Computed values

Compound & Theory & Remark & Result \\
\hline
surface reaction Si2H6(ads) + Cl(ads) → SiH3SiH2(ads) + HCl(ads) on the Si-terminated (011) surface of MnP-type RhSi (lattice parameters b < a < c) & RPBE//rev-vdW-DF2 & not checked against measurements; an adsorbate has partly split & ΔE_rxn (species adsorbed separately) 0.24 eV \\
reaction MoHCp(CO)3(g) → Mo(s) + 5/2 C2H2(g) + 3 CO(g) + 1/2 H2(g) & r2SCAN+rVV10//rev-vdW-DF2 & this method missed its lab check, putting depositions too far uphill & ZPE-uncorrected reaction energy (electronic energies only) 8.58 eV; ΔrG at 200 °C, pi = 1 bar for every gas 4.53 eV; ΔrG at 300 °C, pi = 1 bar for every gas 3.77 eV; ΔrG at 400 °C, pi = 1 bar for every gas 3.01 eV \\